Calculated properties

Compound  Theory  Remark  Schottky barrier Φ<sub>n</sub> [eV]  Schottky barrier Φ<sub>p</sub> [eV]
Ni3Sb on ZnO(10-10)  r2SCAN with HSE06 band edges  this method failed its lab check  0.11  2.39
film of tetragonal Sr<sub>2</sub>Nb<sub>5</sub>O<sub>9</sub>(001) on orthorhombic LaYO<sub>3</sub>(100)  r2SCAN+rVV10 with HSE06 band edges  this method failed a lab check: a barrier's change between two metals on one substrate  2.22  4.14
RhAs on top of GaAs(100)  r2SCAN with HSE06 band edges  this method failed its lab check  0.78  0.45
Pb(100)/ML phosphorene  r2SCAN+rVV10 with HSE06 band edges  this method failed a lab check: a barrier's change between two contacts, against spectra  0.374  1.143